compound; symmetry; method; remark; formation energy [eV/atom]; measured
3R-zirconium(II) chloride; No. 160; PBE+D3(BJ); -; -1.8; ZrCl2 (phase not stated): formation enthalpy = -120 kcal/mol (single crystal, 298.15 K)
WMoN; R3m; GGA-PBEsol; -; -0.3; -
tetragonal Ba3SnO5; No. 140; vdW-DF-cx; doubtful: it includes the strain energy of another functional's geometry; -2.6; -
tetragonal TiReFeCo; No. 99; PET-OMat-S (machine-learned potential); -; -0.1; -